DFT results

r2SCAN gives monoclinic Fe8Co2Ga (C2/m) a K0 of 175 GPa. r2SCAN+rVV10 gives Y2AuTe (Cmcm) a K0 of 75 GPa. r2SCAN gives cubic EuBr2 (Fm-3m) a K0 of 32 GPa. r2SCAN predicts that orthorhombic MgMn6Ge6 (Cmmm) has a K0 of 72 GPa. PBEsol predicts that ScIr3B2 (P6/mmm) has a K0 of 276 GPa. LDA predicts that orthorhombic SrPtZn (Pnma) has a K0 of 85 GPa. r2SCAN gives orthorhombic PtSi2 (Pnnm) a K0 of 161 GPa. r2SCAN+rVV10 gives monoclinic Sc3AsTe2 (C2/m) a K0 of 75 GPa.